Simulation summary

HSE06 hybrid DFT run on SrPbO₂ (strontium lead oxide) (Pmmn), on the lattice of SrSnO2 finished: calculated VBM–CBM gap = 2.06 eV
HSE06 hybrid DFT run on CaSnTeO₆ (P312) finished: calculated VBM–CBM gap = 4.55 eV